{"formula": "Ti3AlC(001)/m-HfO2(001)/Ti3AlC(001) MIM structure", "case": "Hf atom (bonded to 5 O at 1.95 to 2.43 Å; 4.1 Å from the defect's centre; 2.7 Å into the monoclinic HfO2(001) from the electrode's outer plane) at a Ti vacancy (in the electrode's outer plane) in a stack", "xc": "LAK ΔSCF on r²SCAN geometries", "remark": "atoms' shifts narrowly missed their lab check; one small model of the interface; atoms move off their sites; the stack's own moments are left out; without the defect, a final state screened by an electron from the metal, up to 1 eV under the poorly screened one; a final state screened by an electron from the metal, up to 1 eV under the poorly screened one; the frozen core made Hf's shifts 21% too large in test molecules", "defect-induced shift in the Hf 4f binding energy of the same atom [eV]": 0.00}
{"formula": "amorphous phase of In-Ga-Zn-O with 2:3:1 cation stoichiometry", "case": "O atom (neighbours Ga at 1.84 Å (which has 4 O), In at 2.20 Å (6 O), In at 2.21 Å (5 O)), melt-quench model no. 6, without defects, 1 eV smearing, energy calibration from the experimental ZnO peak position", "xc": "LAK with a full core hole on r²SCAN geometries", "remark": "not checked against measurements; a learned potential made the glass", "maximum cross-section σ_max of the 1st of 5 O K-edge absorption peaks [Mb]": 1.21, "X-ray absorption cross-section σ at the 2nd of 5 O K-edge peaks [Mb]": 0.84, "σ_peak (O K-edge XAS, peak 3 of 5) [Mb]": 0.51, "maximum cross-section of the 4th of 5 peaks in the O K-edge absorption spectrum [Mb]": 0.38, "maximum cross-section of the 5th of 5 peaks in the O K-edge absorption spectrum [Mb]": 0.35}
{"formula": "the reaction HCHO* → CH2* + O* on Mo(110) precovered with 1.8 CH2CHCHCH2 per nm²", "case": "1.12 nm² cell", "xc": "harmonic transition-state theory on r²SCAN+rVV10//rev-vdW-DF2", "remark": "the same calculation in rev-vdW-DF2 missed its lab check on clean surfaces' barriers; the layer has a lower arrangement that the search missed", "base-10 logarithm of the forward reaction rate constant in s⁻¹ at 200 °C": 8.4, "base-10 logarithm of the forward reaction rate constant in s⁻¹ at 300 °C": 9.3, "base-10 logarithm of the forward reaction rate constant in s⁻¹ at 400 °C": 9.9, "common logarithm of the rate constant of the back reaction in s⁻¹ per site, at 300 °C and unit coverages": -7.5}
{"formula": "hexagonal boron nitride", "case": "nitrogen-on-boron antisite neighboring a vacant boron site, at the measured lattice, charge +1, spin 1, about C2v symmetry, nucleus: N with 1 N at 1.39 Å and 2 B at 1.47 to 1.48 Å, 1.39 Å from the atom with the most spin, mean of 2 alike", "xc": "hybrid DFT (HSE06)", "¹⁴N principal hyperfine coupling constant (smallest in magnitude) [MHz]": -2.84, "¹⁴N HFC principal value A_ii (second largest in magnitude) [MHz]": -3.30, "A(¹⁴N) principal value (largest in magnitude) [MHz]": 4.92, "core contribution to A_iso(¹⁴N) [MHz]": -2.28}
{"formula": "Ge(111), with one H on each top Ge atom", "case": "etch step (*Ge)SiHF2 + HF(g) + H2O(g) → *GeH + H2O(g) + SiHF3(g) (HF breaking the last Si-Ge back bond, with H2O as the proton's relay), 1.25 nm² cell", "xc": "transition-state theory on HSE06-D3(BJ)//r²SCAN+rVV10 with a ωB97M-V cluster correction", "remark": "r2SCAN+rVV10 missed its lab check on barriers; a lower path may exist; other bonds change too", "log10(k/s⁻¹) for barrier crossing from the adsorbed state at 25 °C": -7.0, "log10(k/s⁻¹) for barrier crossing from the adsorbed state at 250 °C": 0.7, "log10(k/s⁻¹) for barrier crossing from the adsorbed state at 600 °C": 4.8}
{"formula": "clean GaAs(110)", "case": "O atom (bonded to C and Si, and to Ga of the surface; one of 2 alike) of intact adsorbed Si(OEt)4, surface coverage 0.74 nm⁻²", "xc": "PBEsol ΔSCF on r²SCAN+rVV10 geometries", "remark": "not checked against measurements", "O 1s XPS chemical shift with respect to gaseous tetraethyl orthosilicate (O bonded to C and Si) [eV]": 0.40}
{"formula": "restructured amorphous InGaZnO4 surface bearing OH groups following uptake of 5.2 HCl per nm²", "case": "surface area of 1.16 nm² per cell", "xc": "RPBE//r²SCAN+rVV10", "remark": "a rebuilt layer, which a real surface needn't reach; one patch of a glass that a learned potential made", "change in the vacuum level from the unmodified surface, with potentials aligned deep in the slab [eV]": 1.16}
{"formula": "CHF3 adsorbed on monolayer WS2 (freestanding)", "case": "molecular adsorption, coverage 0.72 nm⁻²", "xc": "ωB97M-V//r²SCAN+rVV10", "remark": "not checked against measurements", "adsorption energy (negative if bound) [eV]": -0.21}